Computed values

Crystal  Space group  System  Method  Remark  Ionization potential [eV]  observed
SnSi<sub>2</sub>Ge<sub>3</sub>  #119  (100) surface plane, hydrogen-terminated film, 8.1 Å thick  GGA-PBEsol  -  4.4  -
orthorhombic lanthanum orthotantalate  -  (010) surface plane, slab thickness = 15.0 Å  GGA-PBE  -  6.1  -
orthorhombic plumbous oxide  -  ultrathin sheet, N = 2 layers  PBE+D3  -  4.6  -
tin(IV) oxide (SnO<sub>2</sub>)  -  substitutional phosphorus on the oxygen site (P<sub>O</sub>) in a sheet, with 7.14% phosphorus  r²SCAN  doubtful  7.2  -
ScCuS<sub>2</sub>  #156  (11-20) surface plane, slab thickness = 9.4 Å  GGA-PBE  -  4.9  -
ordered AlP<sub>0.5</sub>As<sub>0.5</sub>  #160  (11-20) surface plane, slab thickness = 5.9 Å  PBE+D3(BJ)  -  5.4  -
LaAgO<sub>2</sub>  #194  (11-20) surface plane, slab thickness = 7.7 Å  PBE+D3(BJ)  -  4.1  -
HfPtS2Te2  -  sheet  rSCAN  doubtful  4.8  -
zinc monoselenide (ZnSe)  -  (110) surface plane, slab thickness = 6.0 Å  revPBE+D3(BJ)  -  5.5  ionisation energy = 6.82 eV ((110) face, photothreshold)
α-quartz BeF2  P3121  (0001) surface, 7.0 Å film  LDA  -  10.0  -
ditantalum pentoxide (Ta<sub>2</sub>O<sub>5</sub>)  #65  (010) surface plane, slab thickness = 19.5 Å  GGA-PBE  -  5.6  -
CdSnO3  C2/m  (100) surface, 17.4 Å film  PBE+D3  -  6.8  -